Crystal; Space group; Functional; Result; experiment
Ti2TcAl; Fm-3m; r2SCAN meta-GGA; "D_calc 5.97 g/cm^3; E_coh per atom 5.32 eV per atom; electronic DOS g(E_F) 0.354 per eV per atom"; -
Ra2SrUO6; I4/m; r2SCAN meta-GGA; "D_calc 8.07 g/cm^3; energy above the convex hull of competing phases -48 meV per atom; E_coh per atom 6.01 eV per atom"; -
V3As2; P4/m; DFT (PBE); "D_calc 6.87 g/cm^3; energy above the convex hull of competing phases 39 meV per atom; E_coh per atom 4.89 eV per atom; electronic DOS g(E_F) 0.61 per eV per atom"; -
NaNi2TeO6; P1; r2SCAN+rVV10; "D_calc 5.74 g/cm^3; energy above the convex hull of competing phases 93 meV per atom; E_coh per atom 4.31 eV per atom"; -
V2RuB2; P4/mbm; r2SCAN meta-GGA; "D_calc 7.51 g/cm^3; energy above the convex hull of competing phases 61 meV per atom; E_coh per atom 6.28 eV per atom; electronic DOS g(E_F) 0.70 per eV per atom"; -
Ba2NiGe3; P-62m; r2SCAN meta-GGA; "D_calc 5.84 g/cm^3; energy above the convex hull of competing phases 75 meV per atom; E_coh per atom 3.94 eV per atom; electronic DOS g(E_F) 0.30 per eV per atom"; -
Cd2TaO3(BO3); Cmcm; r2SCAN meta-GGA; "D_calc 6.91 g/cm^3; energy above the convex hull of competing phases 135 meV per atom; E_coh per atom 5.50 eV per atom"; -
CaCo4O5; C2/c; r2SCAN+U; D_calc 4.56 g/cm^3; -
SmRhSn; P-62m; r2SCAN meta-GGA; "D_calc 9.50 g/cm^3; energy above the convex hull of competing phases -76 meV per atom; electronic DOS g(E_F) 0.83 per eV per atom"; -
EuBrCl; Pnma; r2SCAN meta-GGA; "D_calc 5.51 g/cm^3; energy above the convex hull of competing phases -18 meV per atom; E_coh per atom 4.17 eV per atom"; -
YPdIn; P-62m; r2SCAN meta-GGA; "D_calc 7.89 g/cm^3; energy above the convex hull of competing phases -44 meV per atom; E_coh per atom 4.44 eV per atom; electronic DOS g(E_F) 0.76 per eV per atom"; -
RbBePO4; P6_3; r2SCAN+rVV10; "D_calc 3.49 g/cm^3; energy above the convex hull of competing phases 28 meV per atom; E_coh per atom 5.52 eV per atom"; -
RhPb; P-62m; r2SCAN meta-GGA; "D_calc 12.24 g/cm^3; energy above the convex hull of competing phases -34 meV per atom; E_coh per atom 4.28 eV per atom; electronic DOS g(E_F) 0.28 per eV per atom"; -
Ag5V2Se8; P-42m; DFT (PBEsol); "D_calc 5.25 g/cm^3; electronic DOS g(E_F) 0.35 per eV per atom"; -
Si2H3; Cmce; DFT (PBE); "D_calc 1.11 g/cm^3; energy above the convex hull of competing phases 14 meV per atom; E_coh per atom 3.17 eV per atom"; -
Co5O8H2; P2/m; r2SCAN+U; "D_calc 5.53 g/cm^3; energy above the convex hull of competing phases 67 meV per atom"; -
Ca3LaSbTe3; Pmma; r2SCAN meta-GGA; "D_calc 4.74 g/cm^3; energy above the convex hull of competing phases 31 meV per atom; E_coh per atom 4.24 eV per atom"; -
orthorhombic perovskite CaCrO3; -; r2SCAN meta-GGA; "D_calc 4.45 g/cm^3; energy above the convex hull of competing phases 31 meV per atom; E_coh per atom 5.50 eV per atom"; -
K3RhF6; Fm-3m; r2SCAN meta-GGA; "D_calc 3.23 g/cm^3; E_coh per atom 3.92 eV per atom"; -
Ca2Cu3O4Cl2; I4/mmm; r2SCAN meta-GGA; "D_calc 3.87 g/cm^3; energy above the convex hull of competing phases 42 meV per atom; E_coh per atom 4.44 eV per atom"; -
C2NS2Br3; Cm; r2SCAN+D4; "D_calc 2.79 g/cm^3; energy above the convex hull of competing phases 258 meV per atom"; -
BaReO3; C2/m; r2SCAN meta-GGA; "D_calc 7.18 g/cm^3; energy above the convex hull of competing phases -14 meV per atom; E_coh per atom 5.93 eV per atom"; -
FeSbO4; Cmmm; r2SCAN+U; D_calc 6.01 g/cm^3; FeSbO4 (rutile, P42/mnm): density 6 g/cm³ (powder)
MnNi3C; Pm-3m; DFT (PBE); "D_calc 7.39 g/cm^3; energy above the convex hull of competing phases 160 meV per atom; E_coh per atom 5.13 eV per atom; electronic DOS g(E_F) 1.12 per eV per atom"; -
SrZnGe; P6_3/mmc; DFT (PBE); "D_calc 4.99 g/cm^3; E_coh per atom 2.69 eV per atom; electronic DOS g(E_F) 0.18 per eV per atom"; -
FeAl3O6; Pm; r2SCAN meta-GGA; "D_calc 3.71 g/cm^3; energy above the convex hull of competing phases 112 meV per atom; E_coh per atom 6.04 eV per atom"; -
Cs2Al4O7; P-1; r2SCAN meta-GGA; "D_calc 3.91 g/cm^3; E_coh per atom 5.64 eV per atom"; -
SiHF3; Cmc2_1; r2SCAN+D4; "D_calc 2.09 g/cm^3; energy above the convex hull of competing phases -5 meV per atom"; -
ThFe2P2; I4/mmm; r2SCAN+rVV10; "D_calc 8.90 g/cm^3; energy above the convex hull of competing phases 29 meV per atom; E_coh per atom 5.54 eV per atom; electronic DOS g(E_F) 0.39 per eV per atom"; -
Sr2Pb(PO4)2; R3m; r2SCAN+rVV10; "D_calc 5.68 g/cm^3; E_coh per atom 5.69 eV per atom"; -
MnNpF6; I4/m; r2SCAN+U; D_calc 4.39 g/cm^3; -
La4Cu4O9; R3m; r2SCAN meta-GGA; "D_calc 5.46 g/cm^3; energy above the convex hull of competing phases 56 meV per atom; E_coh per atom 5.75 eV per atom"; -